Simulation summary

When the reaction CH3C(O)2CHC(CH3)O* → acac* + O* on Mo(111) (acac: acetylacetonate) is calculated with harmonic transition-state theory on optB88-vdW//rev-vdW-DF2 (remark: the same calculation in rev-vdW-DF2 missed its lab check on barriers), the log10 of the forward rate constant in s⁻¹ (200 °C) is 9.3, the log10 of the forward rate constant in s⁻¹ (300 °C) is 10.1, the log10 of the forward rate constant in s⁻¹ (400 °C) is 10.6 and the log10 of the backward rate constant in s⁻¹ (300 °C, per site at unit coverages) is 2.7.
We ran r²SCAN+rVV10//rev-vdW-DF2 on CH3CH2CH2CH on the (110) surface of tungsten (remark: the same calculation in rev-vdW-DF2 missed its lab check) and found that its formation energy (against CH4(g) and H2(g)) is 1.67 eV.